First-principles data

| Crystal | Space group | Method | Density of states at the Fermi level [per eV per atom] |
|---|---|---|---|
| LaRuPdGe2 | I-4m2, no. 119 | DFT-r2SCAN | 0.48 |
| Hf2ZrCo2Si3 | Cmcm, no. 63 | DFT-r2SCAN | 0.52 |
| ZnIn5S8 | F-43m, no. 216 | DFT-r2SCAN | 0.20 |
| Pd14PtSe | Amm2, no. 38 | DFT-r2SCAN | 1.32 |